We ran vdW-DF-C09 on Rb3NbO4 (space group I-42m) and found that its volume is 23.8 Å^3/atom.
When hexagonal La3O (space group P6_322) (on the lattice of Y3O) is calculated with r2SCAN, the DOS within ~0.2 eV of EF is 1.066 states/eV per atom.
When tetragonal Mg4Ag4Bi3Sb (space group I4mm) is calculated with HISS, the calculated band gap is 0.00 eV.
When rhombohedral BeCd3S2Se2 (space group R3m) is calculated with HSE06, the calculated band gap is 1.93 eV.
We ran PET-OMAD-S (machine-learned potential) on monoclinic TlInSe (space group C2/m) (remark: without LO-TO splitting) and found that its maximum zone-center phonon frequency (no LO-TO splitting) is 139 cm^-1.
We ran rVV10 on rhombohedral Fe2Sb3 (space group R-3c) (+0.75% biaxial strain in the (0001) plane) (remark: doubtful) and found that its volume is 20.4 Å^3/atom.
When orthorhombic Na2SnS2Te (space group Imm2) (on the lattice of Ag2SnS2Te) is calculated with PBEsol (remark: doubtful), the hole effective mass mh* harmonically averaged over directions is 1.758 m_0.
When Pd3Au4 (space group Immm) is calculated with WC, the calculated band gap is 0.00 eV.
When C7H9NO2S (space group P1) is calculated with HSE06+D3(BJ) (remark: doubtful), the me* is 2.30 m_0.
We ran MACE-MPA-0 (machine-learned potential) on rhombohedral RuCo3Ag (space group R3m) and found that its incompressibility is 179 GPa.
When rhombohedral Sc4PtNi2Sn (space group R-3m) is calculated with PBEsol, the incompressibility is 115 GPa.
We ran PBEsol on rhombohedral La4ZnAg2Ga (space group R-3m) (R-3m order with 50% unlike pairs) and found that its volume is 25.9 Å^3/atom.
We ran r2SCAN+rVV10 on rhombohedral Sb4S3 (space group R-3m) (+2% biaxial strain in the (0001) plane) and found that its a-axis length is 4.106 Å, its cell parameter along the c axis is 38.24 Å, its density ρ is 5.204 g/cc, its mean NN distance is 2.787 Å, its shortest S nearest-neighbour distance is 2.720 Å and its maximum distance from S to its first-shell neighbors is 2.909 Å.
We ran WC on monoclinic Na2Li2HfS2O2 (space group C2/m) and found that its me* is 0.56 m_0.
When tetragonal AuGaTe2 (space group I-42d) is calculated with LDA, the incompressibility is 61 GPa.
We ran rVV10 on monoclinic C2H7NS (space group Cc) (at 4.5 GPa) (remark: doubtful: two programs disagree under rVV10) and found that its me* is 0.96 m_0.
We ran rev-vdW-DF2 on trigonal ordered Hf0.5Ti0.5Br3 (space group P-31m) (+4.5% biaxial strain in the (11-20) plane) and found that its DOS within ~0.2 eV of EF is 0.651 states/eV per atom and its spin polarisation in the vicinity of the Fermi level is 78.71 %.
When trigonal Ni2Cu7 (space group P-31m) is calculated with r2SCAN, the a-axis length is 4.340 Å, the cell parameter along the c axis is 6.154 Å, the density ρ is 9.302 g/cc and the mean NN distance is 2.499 Å.
We ran r2SCAN on tetragonal FeCo5Al2 (space group I4/mmm) and found that its DOS within ~0.2 eV of EF is 0.425 states/eV per atom, its spin polarisation in the vicinity of the Fermi level is -27.91 % and its maximum local spin moment is 3.031 Bohr magnetons.
We ran PBEsol on monoclinic MgSnSi2O7 (space group C2) (on the lattice of MgTiSi2O7) and found that its calculated band gap is 3.87 eV.
When ScTiCu (space group Cmmm) is calculated with PBEsol, the E_form is -0.04 eV/atom.
When hexagonal V4GaC2As (space group P-6m2) is calculated with r2SCAN, the a-axis length is 3.017 Å, the cell parameter along the c axis is 11.98 Å, the density ρ is 6.550 g/cc and the mean NN distance is 2.177 Å.
When monoclinic Pb3As2O8 (space group C2/m) is calculated with rev-vdW-DF2 (remark: doubtful: it relaxed to a cell whose proportions differ from the given one's by over 8%), the me* is 1.06 m_0.
We ran PBEsol on orthorhombic Mn2Co3Si (space group Cmmm) (+3% biaxial strain in the (001) plane) and found that its a-axis length is 4.065 Å, its cell length b is 12.27 Å, its cell parameter along the c axis is 5.396 Å, its density ρ is 7.768 g/cc, its mean NN distance is 2.413 Å and its shortest Mn nearest-neighbour distance is 2.433 Å.